Calculated properties

r2SCAN meta-GGA gives W_i in amorphous GeSe (defect charge +6, E_F at mid-gap, mean over cells (lowest-energy site in each)) (remark: not checked against measurements; a learned potential made the glass) a heat of solution relative to bulk W of 4.26 eV and a solution energy referenced to the isolated W atom of -3.67 eV. ωB97M-V/C-PCM//B3LYP-D4 predicts that the aqueous cleavage of the In-N bond of In(NH2)2(NH3)-NHIn(NH2)2(NH3) (a cluster model of InN) by H2O2 (keeping its O-O bond) (3 further explicit waters, etchant at 1 mol/L, a path on which the metal first binds the new group) (remark: this method missed its lab check; the metal has fewer neighbors than in many solids, so may react far more easily than its film; the metal may hold too few waters; ωB97M-V's barriers on metals are below measured ones; forms with a further bridge, which can be much lower, were left out) has a ΔG‡(25 °C, largest rise from reactants or any earlier minimum) of 48.8 kJ/mol and a log₁₀(k_TST/s⁻¹) per bond (25 °C, [etchant] = 1 M) of 4.2. PBEsol on HSE06 geometries gives the P-vacancy pair (PSi–VZr) in zircon (ZrSiO₄) (charge 0, spin 1/2, about C1 symmetry, nucleus: Si with 4 O at 1.63 Å, 3.46 Å from the atom with the most spin) (remark: this charge is never the stable one; the isotropic part lacks core polarization) a ²⁹Si a_iso of 1.68 MHz and a ²⁹Si anisotropic hyperfine parameter b (with A∥ = a + 2b) of -0.29 MHz. r2SCAN+rVV10 predicts that the band of the twist of SiH2 bonded to two O (one mode per cell) at the reacting site after the step O-SiH2(NHtBu)* + H2O → O-SiH2(OH)* + tBuNH2 (earlier: SiH2(NHtBu)2 binds at O-H and loses NHtBu as tBuNH2) on amorphous InGaZnO4 with 6.9 OH per nm² (1.2 nm² cell) (remark: not checked against measurements; one small patch, and a learned potential made the glass; the product may have lower forms) has an out-of-plane IR intensity per cell of 0.2 km/mol.